formula & space group & case & method & remark & result \\
\hline
hexagonal YAuIn & P6̄2m, hexagonal & DFT-r2SCAN optimised crystal structure & r2SCAN with spin–orbit coupling & - & ballistic conductance per area (across the (0001) plane) 0.495 ×10¹⁵ S/m²; ballistic conductance per area (across the (10-10) plane) 0.133 ×10¹⁵ S/m²; ballistic conductance per area (across the (11-20) plane) 0.129 ×10¹⁵ S/m²; ballistic conductance per area (across the (10-11) plane) 0.439 ×10¹⁵ S/m² \\
orthorhombic Al₂NiSc & Cmcm, orthorhombic & - & DFT (r2SCAN) & not checked against measurements & ballistic conductance per area (across the (111) plane) 0.521 ×10¹⁵ S/m²; ballistic conductance per area (mean over all planes) 0.471 ×10¹⁵ S/m² \\
orthorhombic ScNiGe & Pnma, orthorhombic & geometry optimized at the r²SCAN level, axis convention b < a < c & r2SCAN with spin–orbit coupling & - & ballistic conductance per area (across the (001) plane) 0.299 ×10¹⁵ S/m²; ballistic conductance per area (across the (100) plane) 0.398 ×10¹⁵ S/m²; ballistic conductance per area (across the (010) plane) 0.607 ×10¹⁵ S/m²; ballistic conductance per area (across the (110) plane) 0.547 ×10¹⁵ S/m²; ballistic conductance per area (across the (101) plane) 0.369 ×10¹⁵ S/m²; ballistic conductance per area (across the (011) plane) 0.552 ×10¹⁵ S/m² \\
orthorhombic La₃Ni₄Si₄ & Immm, orthorhombic & r2SCAN-optimized geometry with lattice parameters a < b < c & DFT (r2SCAN) & - & ballistic conductance per area (across the (111) plane) 0.511 ×10¹⁵ S/m² \\
tetragonal LuNi₂Si₂ & I4/mmm, tetragonal & DFT-r2SCAN optimised crystal structure & hybrid DFT (HSE06) & - & ballistic conductance per area (across the (001) plane) 0.906 ×10¹⁵ S/m²; ballistic conductance per area (across the (100) plane) 0.689 ×10¹⁵ S/m²; ballistic conductance per area (across the (110) plane) 0.655 ×10¹⁵ S/m²; ballistic conductance per area (across the (101) plane) 0.742 ×10¹⁵ S/m²; ballistic conductance per area (across the (111) plane) 0.686 ×10¹⁵ S/m² \\
hexagonal La₃TiSb₅ & P6₃/mcm, hexagonal & DFT-r2SCAN optimised crystal structure & DFT (r2SCAN) & without dispersion, so weakly bound layers or chains may lie too far apart & ballistic conductance per area (across the (0001) plane) 0.300 ×10¹⁵ S/m²; ballistic conductance per area (across the (10-10) plane) 0.142 ×10¹⁵ S/m²; ballistic conductance per area (across the (11-20) plane) 0.143 ×10¹⁵ S/m²; ballistic conductance per area (across the (10-11) plane) 0.271 ×10¹⁵ S/m² \\
orthorhombic CaSn & Cmcm, orthorhombic & r²SCAN geometry, c < a < b setting & DFT (r2SCAN) & - & ballistic conductance per area (across the (001) plane) 0.274 ×10¹⁵ S/m²; ballistic conductance per area (across the (100) plane) 0.228 ×10¹⁵ S/m²; ballistic conductance per area (across the (010) plane) 0.180 ×10¹⁵ S/m²; ballistic conductance per area (across the (110) plane) 0.232 ×10¹⁵ S/m²; ballistic conductance per area (across the (101) plane) 0.266 ×10¹⁵ S/m²; ballistic conductance per area (across the (011) plane) 0.263 ×10¹⁵ S/m² \\
tetragonal LaNiBN & P4/nmm, tetragonal & DFT-r2SCAN optimised crystal structure & r2SCAN with spin–orbit coupling & - & ballistic conductance per area (across the (001) plane) 0.453 ×10¹⁵ S/m²; ballistic conductance per area (across the (100) plane) 0.682 ×10¹⁵ S/m²; ballistic conductance per area (across the (110) plane) 0.694 ×10¹⁵ S/m²; ballistic conductance per area (across the (101) plane) 0.647 ×10¹⁵ S/m²; ballistic conductance per area (across the (111) plane) 0.667 ×10¹⁵ S/m² \\
L21 ScPd₂Ga & - & DFT-r2SCAN optimised crystal structure & r2SCAN with spin–orbit coupling & the lattice has imaginary phonons at 295 K in one or more functionals & ballistic conductance per area (across the (001) plane) 0.710 ×10¹⁵ S/m²; ballistic conductance per area (across the (110) plane) 0.783 ×10¹⁵ S/m²; ballistic conductance per area (across the (111) plane) 0.836 ×10¹⁵ S/m² \\
BaCu8As4 & I4/m & r2SCAN structure & DFT (r2SCAN) & - & ballistic conductance per area (across the (001) plane) 0.468 ×10¹⁵ S/m²; ballistic conductance per area (across the (100) plane) 0.234 ×10¹⁵ S/m²; ballistic conductance per area (across the (110) plane) 0.239 ×10¹⁵ S/m²; ballistic conductance per area (across the (101) plane) 0.453 ×10¹⁵ S/m²; ballistic conductance per area (across the (111) plane) 0.438 ×10¹⁵ S/m² \\
tetragonal Lu₂Ni₂In & P4/mbm, tetragonal & DFT-r2SCAN optimised crystal structure & r2SCAN with spin–orbit coupling & - & ballistic conductance per area (across the (001) plane) 0.490 ×10¹⁵ S/m²; ballistic conductance per area (across the (100) plane) 0.373 ×10¹⁵ S/m²; ballistic conductance per area (across the (110) plane) 0.395 ×10¹⁵ S/m²; ballistic conductance per area (across the (101) plane) 0.503 ×10¹⁵ S/m²; ballistic conductance per area (across the (111) plane) 0.509 ×10¹⁵ S/m² \\
orthorhombic LaRhIn₂ & Cmcm, orthorhombic & after r2SCAN structural relaxation, unit cell with a < c < b & DFT (r2SCAN) & - & ballistic conductance per area (across the (111) plane) 0.369 ×10¹⁵ S/m² \\
TlCuSe2 & I-42d & r2SCAN structure & hybrid DFT (HSE06) & its Fermi surface is small, so slight doping could change this greatly; it has a gap, or nearly one, in some functional, so may be no metal & ballistic conductance per area (across the (001) plane) 0.0009350 ×10¹⁵ S/m²; ballistic conductance per area (across the (100) plane) 0.00129 ×10¹⁵ S/m²; ballistic conductance per area (across the (110) plane) 0.00132 ×10¹⁵ S/m²; ballistic conductance per area (across the (101) plane) 0.00125 ×10¹⁵ S/m²; ballistic conductance per area (across the (111) plane) 0.00130 ×10¹⁵ S/m² \\
orthorhombic AuTe₂I & Pmma, orthorhombic & r2SCAN-relaxed structure, b < c < a & LAK & without dispersion, so weakly bound layers or chains may lie too far apart; its Fermi surface is small, so slight doping could change this greatly & ballistic conductance per area (across the (001) plane) 0.0217 ×10¹⁵ S/m²; ballistic conductance per area (across the (100) plane) 0.0122 ×10¹⁵ S/m²; ballistic conductance per area (across the (010) plane) 0.0333 ×10¹⁵ S/m²; ballistic conductance per area (across the (110) plane) 0.0323 ×10¹⁵ S/m²; ballistic conductance per area (across the (101) plane) 0.0210 ×10¹⁵ S/m²; ballistic conductance per area (across the (011) plane) 0.0306 ×10¹⁵ S/m² \\
L12 Zr₃Al & - & - & LAK & not checked against measurements & ballistic conductance per area (across the (001) plane) 0.523 ×10¹⁵ S/m²; ballistic conductance per area (across the (110) plane) 0.521 ×10¹⁵ S/m²; ballistic conductance per area (across the (111) plane) 0.505 ×10¹⁵ S/m²; ballistic conductance per area (mean over all planes) 0.520 ×10¹⁵ S/m² \\
C40 VSi₂ & P6₂22, hexagonal & DFT-r2SCAN optimised crystal structure & DFT (r2SCAN) & - & ballistic conductance per area (across the (0001) plane) 0.406 ×10¹⁵ S/m²; ballistic conductance per area (across the (10-10) plane) 0.404 ×10¹⁵ S/m²; ballistic conductance per area (across the (11-20) plane) 0.409 ×10¹⁵ S/m²; ballistic conductance per area (across the (10-11) plane) 0.437 ×10¹⁵ S/m² \\
orthorhombic TaNiTe₂ & Pmna, orthorhombic & r²SCAN geometry, cell setting with c < b < a & LAK & without dispersion, so weakly bound layers or chains may lie too far apart & ballistic conductance per area (across the (001) plane) 0.314 ×10¹⁵ S/m²; ballistic conductance per area (across the (100) plane) 0.107 ×10¹⁵ S/m²; ballistic conductance per area (across the (010) plane) 0.0775 ×10¹⁵ S/m²; ballistic conductance per area (across the (110) plane) 0.103 ×10¹⁵ S/m²; ballistic conductance per area (across the (101) plane) 0.266 ×10¹⁵ S/m²; ballistic conductance per area (across the (011) plane) 0.260 ×10¹⁵ S/m² \\
hexagonal LuIr₃B₂ & P6/mmm, hexagonal & DFT-r2SCAN optimised crystal structure & DFT (r2SCAN) & - & ballistic conductance per area (across the (0001) plane) 0.664 ×10¹⁵ S/m²; ballistic conductance per area (across the (10-10) plane) 0.341 ×10¹⁵ S/m²; ballistic conductance per area (across the (11-20) plane) 0.343 ×10¹⁵ S/m²; ballistic conductance per area (across the (10-11) plane) 0.605 ×10¹⁵ S/m² \\
ScNi4As2 & P42/mnm & r2SCAN structure & DFT (PBEsol) & - & ballistic conductance per area (across the (001) plane) 0.579 ×10¹⁵ S/m²; ballistic conductance per area (across the (100) plane) 0.331 ×10¹⁵ S/m²; ballistic conductance per area (across the (110) plane) 0.342 ×10¹⁵ S/m²; ballistic conductance per area (across the (101) plane) 0.538 ×10¹⁵ S/m²; ballistic conductance per area (across the (111) plane) 0.513 ×10¹⁵ S/m² \\
orthorhombic TaPtTe₅ & Cmcm, orthorhombic & r2SCAN-optimized geometry with lattice parameters a < b < c & LAK & without dispersion, so weakly bound layers or chains may lie too far apart & ballistic conductance per area (across the (001) plane) 0.199 ×10¹⁵ S/m²; ballistic conductance per area (across the (100) plane) 0.254 ×10¹⁵ S/m²; ballistic conductance per area (across the (010) plane) 0.0335 ×10¹⁵ S/m²; ballistic conductance per area (across the (110) plane) 0.247 ×10¹⁵ S/m²; ballistic conductance per area (across the (101) plane) 0.252 ×10¹⁵ S/m²; ballistic conductance per area (across the (011) plane) 0.136 ×10¹⁵ S/m² \\
V2CAs & P63/mmc & r2SCAN structure & LAK & - & ballistic conductance per area (across the (0001) plane) 0.772 ×10¹⁵ S/m²; ballistic conductance per area (across the (10-10) plane) 0.575 ×10¹⁵ S/m²; ballistic conductance per area (across the (11-20) plane) 0.572 ×10¹⁵ S/m²; ballistic conductance per area (across the (10-11) plane) 0.584 ×10¹⁵ S/m² \\
orthorhombic W₂CoB₂ & Immm, orthorhombic & r2SCAN-optimized geometry with lattice parameters a < b < c & r2SCAN with spin–orbit coupling & - & ballistic conductance per area (across the (111) plane) 0.700 ×10¹⁵ S/m² \\
orthorhombic LuIrGe & Pnma, orthorhombic & geometry optimized at the r²SCAN level, axis convention b < a < c & hybrid DFT (HSE06) & - & ballistic conductance per area (across the (111) plane) 0.155 ×10¹⁵ S/m² \\
orthorhombic CaGa & Cmcm, orthorhombic & after r2SCAN structural relaxation, unit cell with a < c < b & DFT (PBEsol) & the lattice has imaginary phonons at 295 K in one or more functionals & ballistic conductance per area (across the (111) plane) 0.496 ×10¹⁵ S/m² \\